First-principles data

crystal  symmetry  system  functional  remark  result
ZrHfO₄  Pc  Si_Hf–Ta_Hf, polar orthorhombic phase, Hf and Zr in alternate (001) planes, charge -1, atom: Ta with 7 O at 1.93 to 2.19 Å, part of the defect  r²SCAN ΔSCF  such values missed their lab check, which had only other elements; the frozen core may make Ta's shifts 10 to 20% too large; less sure, as charge may have moved towards the hole  Ta 4f binding energy minus that of tantalum substituting for hafnium in charge state +1 -1.37 eV; final-state contribution to the Ta 4f core-level shift relative to Ta on the Hf site in charge state +1 -0.50 eV
a-Al₂O₃ between two TaN(001) contacts (4.8 extra O/nm²)  -  Ta atom (bonded to 1 O at 2.02 Å and 5 N at 2.14 to 2.34 Å; bonded to the added O; 4.3 Å into the electrode from the electrode's other outer plane) at interstitial O (3.3 Å into the electrode from the electrode's outer plane) in a stack  r²SCAN ΔSCF  atoms' shifts narrowly missed their lab check; one small model of the interface; the stack has a lower, rebuilt form; includes a wider rearrangement of the stack  Ta 4f core-level shift relative to the same atom in the defect-free structure 0.08 eV
2H-WSe2  P63/mmc  O on Se's site next to Ta on W's site, 2H polytype, at the measured lattice, charge -1, atom: Ta with 1 O at 2.08 Å and 5 Se at 2.56 to 2.57 Å, part of the defect  HSE06 ΔSCF on r²SCAN geometries  such values missed their lab check, which had only other elements; the frozen core may make Ta's shifts 10 to 20% too large  Ta 4f binding energy minus that of tantalum substituting for tungsten in charge state -1 0.30 eV